Relaxed structures from a DFT study of a kink in the A step (close-packed, with a square microfacet) on the (111) surface of Pt (Fm-3m); unreconstructed, from the vicinal (15 13 23) surface with kinks 12.5 Å apart and terraces 9.1 Å wide

They can include metastable forms, forms that only their symmetry keeps from distorting, and reference structures, such as a clean host or a free molecule. Many lattices were held, and may come from another functional.

A slab (135 Pt atoms), relaxed in PBEsol:
135
Lattice="12.6909 0 0 0.3022 9.18 0 0 0 29.3" pbc="T T F"
Pt 5.652 2.987 6.239
Pt 3.021 3.461 6.364
Pt 0.357 3.931 6.477
Pt 10.337 4.402 6.58
Pt 7.573 4.867 6.655
Pt 4.842 5.445 6.72
Pt 2.134 5.933 6.845
Pt 12.112 6.394 6.964
Pt 9.367 6.84 7.076
Pt 6.659 7.38 7.162
Pt 3.942 7.899 7.268
Pt 1.217 8.377 7.385
Pt 11.199 8.841 7.497
Pt 8.203 0.131 7.613
Pt 5.468 0.686 7.651
Pt 2.722 1.192 7.804
Pt 12.693 1.672 7.912
Pt 10.015 2.144 8.004
Pt 7.364 2.619 8.22
Pt 4.55 3.162 8.586
Pt 1.8 3.678 8.714
Pt 11.773 4.168 8.824
Pt 9.063 4.676 8.926
Pt 6.346 5.212 9.047
Pt 3.63 5.749 9.165
Pt 0.903 6.251 9.293
Pt 10.87 6.749 9.409
Pt 8.147 7.254 9.523
Pt 5.436 7.786 9.607
Pt 2.714 8.29 9.724
Pt 12.684 8.788 9.844
Pt 9.662 0.107 9.962
Pt 6.937 0.606 10.087
Pt 4.218 1.075 10.262
Pt 1.492 1.581 10.395
Pt 11.467 2.084 10.512
Pt 8.765 2.586 10.622
Pt 6.073 3.1 10.799
Pt 3.336 3.607 10.942
Pt 0.596 4.121 11.081
Pt 10.565 4.634 11.206
Pt 7.861 5.149 11.323
Pt 5.142 5.661 11.441
Pt 2.417 6.176 11.565
Pt 12.383 6.687 11.695
Pt 9.663 7.201 11.818
Pt 6.939 7.713 11.936
Pt 4.222 8.212 12.061
Pt 1.503 8.717 12.189
Pt 11.17 0.047 12.308
Pt 8.452 0.558 12.437
Pt 5.738 1.057 12.59
Pt 3.014 1.556 12.74
Pt 0.29 2.061 12.866
Pt 10.262 2.571 12.987
Pt 7.552 3.083 13.112
Pt 4.833 3.584 13.249
Pt 2.116 4.095 13.365
Pt 12.087 4.602 13.497
Pt 9.369 5.115 13.626
Pt 6.649 5.626 13.742
Pt 3.933 6.137 13.862
Pt 1.212 6.643 13.99
Pt 11.181 7.153 14.118
Pt 8.459 7.668 14.246
Pt 5.74 8.166 14.388
Pt 3.02 8.671 14.525
Pt 0 0 14.65
Pt 9.973 0.51 14.775
Pt 7.253 1.014 14.912
Pt 4.534 1.512 15.054
Pt 1.812 2.027 15.182
Pt 11.781 2.537 15.31
Pt 9.06 3.043 15.438
Pt 6.344 3.554 15.558
Pt 3.624 4.065 15.674
Pt 0.906 4.578 15.803
Pt 10.877 5.085 15.935
Pt 8.16 5.596 16.051
Pt 5.441 6.097 16.188
Pt 2.731 6.609 16.313
Pt 12.703 7.119 16.434
Pt 9.98 7.624 16.56
Pt 7.255 8.123 16.71
Pt 4.541 8.622 16.863
Pt 1.823 9.133 16.992
Pt 11.49 0.463 17.111
Pt 8.771 0.968 17.239
Pt 6.054 1.467 17.364
Pt 3.33 1.979 17.482
Pt 0.61 2.493 17.605
Pt 10.576 3.004 17.735
Pt 7.851 3.519 17.859
Pt 5.132 4.031 17.977
Pt 2.428 4.546 18.094
Pt 12.397 5.059 18.219
Pt 9.657 5.573 18.358
Pt 6.921 6.08 18.501
Pt 4.228 6.594 18.678
Pt 1.527 7.096 18.788
Pt 11.501 7.599 18.905
Pt 8.775 8.105 19.038
Pt 6.056 8.575 19.213
Pt 3.331 9.073 19.338
Pt 0.309 0.392 19.456
Pt 10.28 0.89 19.576
Pt 7.557 1.394 19.693
Pt 4.846 1.926 19.777
Pt 2.123 2.431 19.891
Pt 12.09 2.929 20.007
Pt 9.363 3.431 20.135
Pt 6.647 3.969 20.253
Pt 3.93 4.504 20.374
Pt 1.22 5.012 20.476
Pt 11.193 5.502 20.586
Pt 8.443 6.018 20.714
Pt 5.629 6.561 21.08
Pt 2.978 7.036 21.296
Pt 0.3 7.508 21.388
Pt 10.271 7.988 21.496
Pt 7.526 8.494 21.649
Pt 4.79 9.049 21.687
Pt 1.794 0.339 21.803
Pt 11.776 0.803 21.915
Pt 9.051 1.281 22.032
Pt 6.335 1.8 22.138
Pt 3.626 2.34 22.224
Pt 0.881 2.786 22.336
Pt 10.859 3.247 22.455
Pt 8.151 3.735 22.58
Pt 5.42 4.313 22.645
Pt 2.656 4.778 22.72
Pt 12.636 5.249 22.823
Pt 9.973 5.719 22.936
Pt 7.341 6.193 23.061
